DFT results

A15 Nb3Ga in Pm-3n / GGA-PBE / DOS within ~0.2 eV of E_F: 1.554 states/eV per atom
Ru2Mo in P-3m1 / optB88-vdW / DOS within ~0.2 eV of E_F: 0.994 states/eV per atom / ⟨v_F⟩: 3.926 10⁵ m/s
trigonal CGeSn2 in P3m1 / GGA-PBEsol / DOS within ~0.2 eV of E_F: 0.243 states/eV per atom / ⟨v_F⟩: 4.053 10⁵ m/s / Voigt–Reuss–Hill shear modulus: 31.76 GPa / Hill-averaged Young's modulus: 83.36 GPa / C11: 107.1 GPa / C12: 54.01 GPa
tetragonal MgAlCH in P4/mmm / GGA-PBE / DOS within ~0.2 eV of E_F: 0.103 states/eV per atom